We ran rev-vdW-DF2 on the surface step Mo(CH<sub>2</sub>CHCH<sub>2</sub>)* + H* → Mo* + CH<sub>3</sub>CHCH<sub>2</sub>* on the Mo(110) surface (remark: this method missed its lab check) and found that its E<sub>act</sub> vs. separately adsorbed reactants is 1.21 eV. We ran rev-vdW-DF2 on the reaction CH2CC* + O* → CHCC* + OH* on Ru(10-15) (remark: this method missed its lab check; a much lower path may exist) and found that its E<sub>act</sub> vs. separately adsorbed reactants is 1.85 eV.